{"formula": "sulfur diffusion along the Σ=5 (001) twist boundary of face-centred cubic Cu", "xc": "PBEsol", "remark": "the same calculation in r2SCAN missed its lab check", "segregation energy from the energetically most favorable site in bulk copper (negative if exothermic) [eV]": -0.64}